Computed values

[r²SCAN] RuSb2Te (space group Immm): magnetization M = 0.00 Bohr magnetons per atom